Calculated properties

Crystal  System  Method  Remark  Initial-state oxygen 1s core-electron binding energy minus its mean value in the film without defects [eV]  O 1s binding energy shift in the initial-state approximation, relative to the same atom without the defect [eV]
amorphous InGaZnO₄  O atom (bonded to 1 In, 1 Ga and 1 Zn; 3.45 Å from the defect) at an O vacancy (charge +2; the missing O was bonded to 1 Ga and 2 Zn; nearest metals Zn at 2.6 Å, Zn at 2.8 Å, Zn at 2.9 Å, Ga at 2.9 Å and Ga at 3.5 Å)  DFT (r2SCAN)  not checked against measurements; a learned potential made the glass; without the cell's charged background, about 0.2 eV higher per unit of positive charge; with the core hole its sign may differ  0.21  0.12